First-principles data

At the DFT-HSE06 level, Co1 Ge2 in C2/m, #12 (remark: doubtful: it includes the strain energy of another functional's geometry) shows a total energy with respect to the I4/mcm structure of -2.44 meV atom⁻¹.